First-principles data

monoclinic Pb$_{2}$O$_{3}$ in No. 14, uniaxially strained by +3.6% along [100], zero transverse strain by HSEsol => calculated electronic band gap 1.85 eV
rhombohedral CdInAlO$_{4}$ in No. 160 by WC => calculated electronic band gap 0.82 eV
rhombohedral GeSi$_{2}$C$_{2}$ in No. 160 by PW91 => calculated electronic band gap 0.00 eV
orthorhombic CoFe in No. 65 by PET-OMat-S (machine-learned potential) => E$_{f}$ -0.02 eV per atom
orthorhombic Ge$_{3}$SiO$_{8}$ in No. 47 by HSE06+D3(BJ) (remark: doubtful: it includes the strain energy of another functional's geometry) => E − E(Immm ordering) 10.99 meV atom⁻¹
PtO$_{2}$, 2D slab by revPBE => ionization energy 7.09 eV
orthorhombic TaW in No. 65 by DFT (r2SCAN) => cell volume per atom 16.9 A^3/atom
monoclinic MgCd$_{2}$ZnO$_{4}$ in No. 8, at p = 15 GPa by DFT-PBEsol => calculated direct band gap 0.729 eV
tetragonal CaPbSn$_{2}$O$_{6}$ in No. 123, at p = 20 GPa by DFT-PBE => calculated electronic band gap 3.08 eV
In5GaP6 in P3m1 by DFT-PBEsol => hole eff. mass (directional harmonic avg.) 0.131 m_e
rhombohedral Bi$_{4}$S$_{3}$Te$_{3}$ in No. 160 by DFT (LDA) (remark: doubtful: the gap is so narrow that the bands may be inverted) => effective mass of electrons 0.28 m_e
MoSi2-type HfPd$_{2}$, (001) plane strained biaxially by +0.8% by DFT-PBE => cell volume per atom 17.3 A^3/atom